{"compound": "Pd₄MnMg₂Sb", "space_group": "R3̄m, No. 166", "method": "DFT (r2SCAN)", "Mn quadrupolar coupling constant C_Q (absolute value) [MHz]": 1.87, "highest pure quadrupole resonance frequency of manganese [MHz]": 0.560, "principal component of the electric field gradient at the antimony site [×10²¹ V/m²]": 1.56, "asymmetry parameter of the electric field gradient at Sb": 0.00, "Sb quadrupolar coupling constant C_Q (absolute value) [MHz]": 20.5, "highest pure quadrupole resonance frequency of antimony [MHz]": 6.14}
{"compound": "GaMgGd", "space_group": "P6̄2m, No. 189", "method": "DFT (r2SCAN)", "incompressibility [GPa]": 62}
{"compound": "tetragonal Ruddlesden-Popper Hf₂Sr₃O₇", "space_group": "I4/mmm, No. 139", "method": "DFT (r2SCAN)", "m*_DOS (electrons) [m_e]": 0.99, "effective conduction band density of states (300 K) [per cm³]": 2.5e+19, "splitting between the lowest and second-lowest conduction bands [eV]": 0.19, "effective mass of a hole (m*_h) [m_e]": 1.9, "hole DOS mass m_dh [m_e]": 3.2, "hole effective density of states (Nv) at 300 K [per cm³]": 1.4e+20}
{"compound": "Ag2AuSnS4", "space_group": "I-42m", "method": "DFT (r2SCAN)", "electron occupation of the 4d subshell per silver atom": 9.8, "E_F-referenced center of mass of the occupied Ag 4d partial DOS [eV]": -3.40, "electron occupation of the 5d subshell per gold atom": 9.5, "E_F-referenced center of mass of the occupied Au 5d partial DOS [eV]": -3.34, "electron occupation of the 5s subshell per tin atom": 1.2, "E_F-referenced center of mass of the occupied Sn 5s partial DOS [eV]": -8.63}
{"compound": "ZnPdY₆", "space_group": "I4/mmm, No. 139", "method": "DFT (r2SCAN)", "principal component of the electric field gradient at the palladium site [×10²¹ V/m²]": 2.50, "asymmetry parameter of the electric field gradient at Pd": 0.03, "Pd quadrupolar coupling constant C_Q (absolute value) [MHz]": 39.9, "highest pure quadrupole resonance frequency of palladium [MHz]": 12.0, "principal component of the electric field gradient at the zinc site [×10²¹ V/m²]": -1.74, "asymmetry parameter of the electric field gradient at Zn": 0.09}
{"compound": "Sn₇Mg₁₂Sr₂", "space_group": "P3̄, No. 147", "method": "DFT (r2SCAN)", "shear modulus [GPa]": 28.9, "tensile modulus [GPa]": 71.2, "Poisson ratio": 0.23, "ρ_calc [g/cc]": 3.98, "K [GPa]": 44.2, "universal elastic anisotropy index": 0.19}
{"compound": "Ag₃La₆N", "space_group": "P2₁/c, No. 14", "method": "DFT (r2SCAN)", "J_s [T]": 0.062, "spin polarisation at the Fermi level [%]": 1}
{"compound": "magnesium monosulfide (MgS)", "space_group": "P6₃mc, No. 186", "method": "DFT (r2SCAN)", "Pugh's ratio B/G": 2.83, "compressional wave velocity [km/s]": 6.53, "transverse sound velocity [km/s]": 3.20, "Debye sound velocity v_D [km/s]": 3.60, "θ_Debye [K]": 378, "κ_ph,min [W/mK]": 0.90}
{"compound": "VMg₃O₄", "space_group": "P2/c, No. 13", "method": "r²SCAN+U", "effective mass of electrons at an angle of 30° to the crystallographic a axis [m_e]": 0.38, "effective mass of electrons along the crystallographic b axis [m_e]": 0.39, "electron mass 30° off the ab-plane normal [m_e]": 0.39}
{"compound": "ZnAu₂CuSc₄", "space_group": "R3̄m, No. 166", "method": "DFT (r2SCAN)", "electron occupation of the 3d subshell per zinc atom": 9.9, "E_F-referenced center of mass of the occupied Zn 3d partial DOS [eV]": -7.42}
{"compound": "Ga₂NiHf₆", "space_group": "P6̄2m, No. 189", "method": "DFT (r2SCAN)", "remark": "metallic, and in good metals electrons carry most of the heat", "electron thermal conductivity at 300 K via the Wiedemann–Franz relation (PBEsol including spin–orbit interaction) [W/mK]": 8.5, "Pugh's ratio B/G": 1.77, "compressional wave velocity [km/s]": 4.30, "transverse sound velocity [km/s]": 2.44, "Debye sound velocity v_D [km/s]": 2.71, "θ_Debye [K]": 302, "κ_ph,min [W/mK]": 0.71}
{"compound": "Ca2MnVO7", "space_group": "Cm", "method": "r²SCAN+U", "magnetization M [μ_B/atom]": 0.00}
{"compound": "full-Heusler SnNi₂Yb", "method": "DFT (r2SCAN)", "formation energy per atom [eV atom⁻¹]": -0.33}
{"compound": "USrRbCl₆", "space_group": "P3̄1c, No. 163", "method": "r²SCAN+U", "minimum uranium–chlorine bond distance d_min [Å]": 2.78, "minimum strontium–chlorine bond distance d_min [Å]": 2.90, "minimum rubidium–chlorine bond distance d_min [Å]": 3.33}
{"compound": "Zr₅C₃N₂", "space_group": "R3̄m, No. 166", "method": "DFT (r2SCAN)", "CIELAB lightness L*": 55, "CIE 1976 a* coordinate": 5, "b* coordinate in CIELAB colour space": -10, "chroma in the CIE L*a*b* colour space": 11}
{"compound": "AlFe₆Si", "space_group": "P4/mmm, No. 123", "method": "DFT (r2SCAN)", "Al magnetic moment [μB]": -0.17, "Si magnetic moment [μB]": -0.18}